First-principles data

Compound; Space group; System; Method; Result
Zn2Sn2Sb3As; C2; (100) surface, ending in half a plane of Sb over ZnSn, from the bulk band edges; HSE06; valence band maximum below the vacuum level 4.8 eV
CaSnI4; C2/m; -; r²SCAN+rVV10; "exfoliation energy 11.0 meV Å⁻²; energy of exfoliation 64 meV/atom; monolayer E_vac − E_VBM 6.08 eV"